Compound  Case  Functional  Remark  SAM formation energy per molecule vs the unfunctionalized surface and gas-phase precursor (negative if exothermic) [eV]
bare ZnO(10-10) in the wurtzite structure  ordered monolayer of the phosphonic acid C6H6F9O3P (R-PO(OH)2 → RPO3H* + H*, R = 1H,1H,2H,2H-perfluorohexyl, H* on a surface anion), Γ = 2.39 molecules nm⁻², 2/cell  r2SCAN+rVV10 on rev-vdW-DF2 geometries  not checked against measurements  -4.06